In-Ga-Zn oxide (amorphous, 1:2:1 metal atomic ratio), O atom (neighbours Ga at 1.84 Å (which has 4 O), Ga at 1.86 Å (4 O), Zn at 1.89 Å (4 O); 2.48 Å from the defect) at an O vacancy (charge +2; the missing O was bonded to 3 Ga; nearest metals Ga at 2.5 Å, Ga at 2.7 Å, Ga at 3.3 Å, Zn at 3.3 Å and Zn at 3.4 Å) by r2SCAN ΔSCF (remark: not checked against measurements; a learned potential made the glass; includes a lasting rearrangement of the glass; without the cell's charged background, about 0.2 eV higher per unit of positive charge) => O 1s BE shift vs. mean O BE of the defect-free film 0.74 eV
same-plane pair of adjacent oxygen vacancies in an isolated SnO monolayer by rev-vdW-DF2 (remark: not checked against measurements) => E_f(q = 0), O2 gas reference 7.79 eV, E_f (q = 0, Sn-rich) 2.54 eV, E_f (q = 0, O-rich) 7.79 eV
InGaZnO4 (R3m) with Sn on 4% of the In sites (4.9×10²⁰ cm⁻³), crystal with Ga and Zn in separate layers, periodic array of neutral dopants, at the undoped r2SCAN lattice, no spin-orbit coupling by LAK on r2SCAN geometries (remark: not checked against measurements) => dopant-induced VB edge shift (host-core reference) 0.002 eV, spectral weight retained by the valence band edge 100 %, VBM weight on Sn 0.0 %, ΔE_C on doping (host-core aligned) -0.048 eV, Bloch spectral weight of the CB edge 99 %, projection of the CBM state onto Sn 1.7 %
aqueous Si-N bond-breaking etch reaction between two HF molecules and the Si(NH2)2F-NHSiH3 cluster model of SiN_x, 3 further explicit waters, etchant at 1 mol/L, its parts already together, associative path by LC-ωPBE-D3(BJ)/SMD//B3LYP-D4 (remark: this method missed its lab check; in ωB97M-V/SMD it lies below a neighboring minimum, so is no barrier from that side) => free energy of the Si–F bond-forming transition state TS3 relative to the isolated reactants at 25 °C -55.3 kJ mol⁻¹
In-Ga-Zn oxide (amorphous, 2:2:1 metal atomic ratio), O atom (bonded to 2 Ga and 1 Zn; 3.76 Å from the defect) at interstitial H (charge +1; as a hydroxyl; nearest metals Ga at 2.3 Å, Zn at 2.5 Å, Zn at 2.9 Å, In at 3.0 Å and In at 3.1 Å) by LAK on r2SCAN geometries (remark: such values missed their lab check; a learned potential made the glass) => NQCC C_Q for ¹⁷O 4.70 MHz
wurtzite GaN with Gd on 16.7% of the cation sites, (0001) film at +2% biaxial strain, one quasi-random Ga40Gd8N48 cell, uniform polarization reversal through the layered hexagonal structure by r2SCAN+rVV10 => P_s = ΔP/2 along the c axis 112.1 μC/cm2, average relative displacement of anions and cations on polarization reversal 1.156 angstrom, effective charge of an anion over its travel -3.06 e
SrHg in Pm-3m, r2SCAN structure by LAK + Boltzmann transport with a constant mean free path (remark: not checked against measurements) => transverse orbital magnetoresistance ratio averaged over three axes for field times mean free path of 100 T nm 1.3 %, transverse orbital magnetoresistance ratio averaged over three axes for field times mean free path of 1000 T nm 32 %, orbital Δρ/ρ (B ∥ I, three-axis average, Bℓ = 100 T nm) 0.42 %, orbital Δρ/ρ (B ∥ I, three-axis average, Bℓ = 1000 T nm) 8.7 %
TiO2 in the α-PbO2 structure with 4 O replaced by F and 1 titanium vacancy in a cell of 16 formula units, lowest arrangement found, stress-free, space group C2 by r2SCAN+rVV10 (remark: not checked against measurements; the α-PbO2-type cell's phonons weren't tested) => smallest of the lattice parameters a, b and c 4.536 angstrom, second-longest lattice constant 4.890 angstrom, maximum lattice parameter 5.509 angstrom, volume per formula unit 30.55 Å³, Δr_max from ideal atomic positions 0.14 angstrom
C49 ZrSi2(001) / 4 atomic planes of hcp Ru(0001) / C49 ZrSi2(001) junction, listed from the bottom up, matched at 4:17:4 surface cells, strained by up to 2.5%, each crystal's close-packed rows turned from the last one's by 10° then 10° by PBEsol + Landauer transport (remark: the same calculation in r2SCAN missed its lab check on sharp joins of pure metals; an idealized interface; may not be converged) => AR 5.43 fΩ m², mean electron reflectance 67.2 %, Landauer G/A 0.1238 ×10¹⁵ S/m²
the gas-phase dissociative electron attachment e⁻ + IrMeCl → IrMe + Cl⁻ by ωB97M-V//ωB97X-D3(BJ) (remark: not checked against measurements; a ground state's spin is unsure) => thermochemical threshold at 0 K -0.23 eV
surface reaction cyclo[C(CH2CH3)CH2CH2CH2CH2](ads) → cyclo[C(CH2CH3)CH2CH2CH2CH](ads) + H(ads) on Rh(211) by rev-vdW-DF2 => carbon-hydrogen distance in the activated complex (bond being broken) 1.42 angstrom, ν_imag of the transition state (magnitude, slab frozen) 439 1/cm, net atomic Bader charges summed over the adsorbate in the transition state 0.01 e, zero-point energy correction to the forward activation energy -0.07 eV
cluster of 5 Cu atoms on the bare GaAs(110) surface, lowest form found, unreacted with the surface by r2SCAN+rVV10 (remark: this method missed its lab check; may include a change of the surface itself; an atom lies within the surface) => E_b/n relative to isolated adatoms (positive = attractive) 0.71 eV, energy per atom relative to the bulk metal 0.96 eV, binding energy per atom relative to free atoms (positive = bound) 3.18 eV, dissociation energy into adsorbed 3-atom and 2-atom clusters 0.92 eV
amorphous AlF3, reaction Al* + 3 F* + H2(g) → Al vacancy + AlHF2(g) + HF(g) at a top Al atom (originally bonded to 5 F), 1.39 nm² cell by rev-vdW-DF2//r2SCAN+rVV10 (remark: r2SCAN+rVV10 missed its lab check on which materials etch; one site of one small amorphous model) => overall energy of reaction per atom etched 5.20 eV
Si–C bond cleavage in the SiC or SiCO cluster model Si(OH)3-CH(SiH3)2 by F⁻ in aqueous solution, 3 further explicit waters, etchant at 1 mol/L, associative path by PBE0-D3(BJ)/SMD//B3LYP-D4 (remark: this method missed its lab check) => free energy of the pre-reaction complex with respect to the isolated reactants at 25 °C 6.6 kJ mol⁻¹, Gibbs free energy of the first transition state (Si-F bond formation) relative to the separated reactants at 25 °C 51.1 kJ mol⁻¹, free energy of the adduct intermediate relative to the isolated reactants at 25 °C 37.1 kJ mol⁻¹, Gibbs free energy of TS2 (Si–C bond cleavage with H transfer) relative to the separated reactants at 25 °C 106.2 kJ mol⁻¹, Gibbs free energy of the product complex relative to the separated reactants at 25 °C -46.4 kJ mol⁻¹
monoclinic (P21/c) Hf0.5Zr0.5O2 with N on 1.56% of the anion sites and F on 1.56% of the anion sites, stress-free, one quasi-random Hf16Zr16O62NF cell by DFT (PBEsol) (remark: not checked against measurements) => tr(ε_∞)/3 5.14
rutile-based superlattice of TiO2 and HfO2 layered parallel to the (001) plane, 2 and 2 cation planes in turn, stress-free, space group I-4, the ideal rutile cell's axes a ≤ b by PBEsol on r2SCAN+rVV10 geometries (remark: this method missed its lab check; functionals give different space groups) => optical dielectric constant along the a axis 5.87, bb component of the electronic dielectric tensor 5.87, c-axis electronic dielectric constant 6.59
decomposition of SiH2I2* into SiHI2* and H* over Ni/Si-terminated NiSi(010) (lattice constants ordered b < a < c) by harmonic transition-state theory on RPBE//rev-vdW-DF2 => log₁₀ of the forward rate constant k_f (s⁻¹) at 200 °C 12.6, log₁₀ of the forward rate constant k_f (s⁻¹) at 300 °C 12.7, log₁₀ of the forward rate constant k_f (s⁻¹) at 400 °C 12.8, log10 of the reactive sticking probability at 300 °C -2.7
antipolar orthorhombic (Pbca) Hf0.5Zr0.5O2 with Si on 6.25% of the cation sites, clamped to the polar phase's (001) plane at -1% biaxial strain, in its own lowest orientation, one quasi-random Hf15Zr15Si2O64 cell by r2SCAN+rVV10 => volume per cation site 32.94 Å³, average in-plane stress (positive = tensile, negative = compressive) 1.1 GPa
reaction Mo(acac)* + H* → Mo* + Hacac* on Mo(110), Hacac: acetylacetone (enol), acac: acetylacetonate by optB88-vdW//rev-vdW-DF2 (remark: the same calculation in rev-vdW-DF2 missed its lab check; the barrier may be far too high, as the path may not begin at the reactant's lowest pose; only an estimate, as no saddle converged) => ΔE‡ from the separately adsorbed reactants 1.39 eV
ruthenium monosilicide (RuSi) in Pm-3m, No. 221, oxygen diffusing interstitially, at the highest saddle for diffusion in three dimensions, O next to 1 Si and 2 Ru by r2SCAN meta-GGA (remark: rough, from a coarse k-mesh) => defect relaxation volume 13.0 Å³
otherwise H-terminated GaN(0001), reaction SiH2(g) + NH2* → NH(SiH3)* (insertion in a surface bond) at a surface Ga atom, H on three top atoms in four, a neighbouring Ga bears H, 1.05 nm² cell by r2SCAN+rVV10 (remark: the surface rearranged as it relaxed) => ΔZPE‡ (transition state minus adsorbed state) -0.24 eV
amorphous In-Ga-Zn oxide (In:Ga:Zn = 5:1:3), Ga atom (bonded to 5 O at 1.84 to 2.06 Å), defect-free, quenched sample 4 by r2SCAN with semicore states (remark: such values missed their lab check; a learned potential made the glass) => C_Q(⁷¹Ga) -15.0 MHz
graphite(0001), one impact of a neutral 5 eV Ar atom, incident at 60° from the normal, on a line that passes 1.79 Å from C at the top and 1.37 Å from C at the top, slab at 0 K by RPBE molecular dynamics (remark: not checked against measurements; the slab relaxed to another structure in this functional; one trajectory, not a mean) => Ar kinetic energy after reflection 3.75 eV, ratio of outgoing to incoming kinetic energy for scattered argon 74.9 %
a-Si3N4 surface bearing 4.3 NH2 groups and 4.3 NH groups per nm², tetrakis(dimethylamido)hafnium adsorbed on a full inhibitor layer of dichlorodimethylsilane (bound by SiMe2Cl2 + H* → SiC2H6Cl* + HCl; 2.6 per nm²), less one molecule per cell,, 1.16 nm² cell by ωB97M-V//r2SCAN+rVV10 (remark: not checked against measurements; one patch of a glass that a learned potential made; the slab has a lower form) => non-dissociative adsorption energy (negative if bound) -1.02 eV
gas-phase dissociative electron attachment e⁻ + ZrCl3(OEt) → ZrCl2(OEt) + Cl⁻ by B2GP-PLYP-D3(BJ)//ωB97X-D3(BJ) (remark: not checked against measurements) => thermochemical threshold at 0 K 1.54 eV
zinc blende gallium phosphide, v(P)–N(P) complex, in its lowest form at each charge by DD-r2SCAN (remark: not checked against measurements) => minimum eigenvalue of the elastic dipole tensor P(q = -1), electron chemical potential at the VBM (positive for a defect that expands the host) -29.1 eV, middle eigenvalue of the elastic dipole tensor, charge state -1, E_F at the valence band maximum (positive for lattice expansion) -27.7 eV, elastic dipole tensor, max. principal value (q = -1, E_F at VBM, > 0 for expansion) -11.7 eV
Hf(OMe)4 adsorbed on bare RuO2(110), coverage 0.85 per nm², intact by vdW-DF2 (remark: the same calculation in r2SCAN+rVV10 missed its lab check; counts from the monomer, though the vapour can be largely dimers) => adsorption energy E_ads (negative = exothermic) -2.91 eV
O interstitial in a TaN(001)/amorphous Al2O3/TaN(001) stack, 1.9 Å from the electrode's outer plane at interface 1, 8.0×10¹³ per cm² by r2SCAN meta-GGA (remark: one site in one model) => electrons donated by the defect to the electrode (Bader) -1.20, closest-neighbor bond length of the O atom, to Al 1.82 angstrom, net atomic charge of O from Bader analysis -1.56 e
gaseous LaO, name: lanthanum monoxide by ωB97M-V//ωB97X-D3(BJ) (remark: the ion may have a lower form) => energy change of the anion on relaxation from the neutral geometry 0.06 eV
nickel monoaluminide (NiAl) in Pm-3m, No. 221, Al_Ni-V_Ni pair by PBEsol + transition-state theory with r2SCAN vibrations (remark: the same calculation in r2SCAN missed its lab check on diffusion in compounds) => log10 of the defect diffusion coefficient in cm²/s at 300 °C -22.1
zincite (zinc oxide), N(O)–N(O) complex, charge -1, spin 1/2, about Cs symmetry, nucleus: Zn with 1 N at 1.96 Å and 3 O at 1.98 to 2.00 Å, 1.96 Å from the atom with the most spin by DD-PBE0 on HSE06 geometries (remark: the isotropic part lacks core polarization) => ⁶⁷Zn isotropic hyperfine interaction A_iso 18.0 MHz, ⁶⁷Zn anisotropic hyperfine constant b (A∥ = a + 2b) 4.78 MHz
an O vacancy holding one H in amorphous In-Ga-Zn oxide (In:Ga:Zn = 5:1:6), charge +1, with H bonded to Ga at 1.83 Å, In at 1.87 Å, Zn at 2.03 Å, and 2.40 Å from the nearest O by r2SCAN meta-GGA (remark: a learned potential made the glass; this method's wavenumbers just missed their lab check) => highest harmonic wavenumber of H 1496 1/cm, Bader charge of the hydrogen atom -0.48 e